DFT-r2SCAN run on C6MnW5 [P-62m] finished: B0 = 362 GPa
r²SCAN+U run on ilmenite-type CuO3V [R-3] finished: B0 = 147 GPa